According to r2SCAN meta-GGA, a Ga atom (bonded to 4 O; 3.64 Å from the defect) at an O vacancy (charge +2; the missing O was bonded to 3 In and 1 Ga; nearest metals In at 1.9 Å, In at 2.2 Å, Ga at 2.4 Å, In at 2.6 Å and In at 3.3 Å) in amorphous oxide of In and Ga in the atomic ratio 3:1 (remark: such values missed their lab check; a learned potential made the glass) has a nuclear quadrupole coupling constant C_Q of ⁷¹Ga of 26.2 MHz and an electric field gradient asymmetry parameter of 0.59.

At the LAK on r2SCAN geometries level, a Ga atom (bonded to 4 O; 3.22 Å from the defect) at interstitial H (charge -1; as H on metal; nearest metals Zn at 1.6 Å, Ga at 1.7 Å, Zn at 3.0 Å, Ga at 3.2 Å and In at 3.3 Å) in amorphous InGaZnO4 cooled from the melt at 3 K/ps (remark: such values missed their lab check; a learned potential made the glass; usually not the lowest form at this charge) shows a nuclear quadrupole coupling constant C_Q of ⁷¹Ga of -19.6 MHz.